| Formula | System | Theory | Remark | Core-level F 1s binding energy (from the vacuum level of the adsorbate-free surface, calibrated to one measured line) [eV] |
|---|---|---|---|---|
| HfO2(-111) (monoclinic, fluorinated, F coverage 18.3 nm⁻²) | surface F atom (bonded to 2 Hf; 1.4 Å below the adsorbate-free surface's top heavy atom) beside intact adsorbed Sn(NMe2)4, surface concentration Γ = 0.76 nm⁻² | HSE06 ΔSCF on r2SCAN+rVV10 geometries | its lab check passed, but had no case like this; the surface is metastable, as it has a lower form; a bond of the surface opens | 693.18 |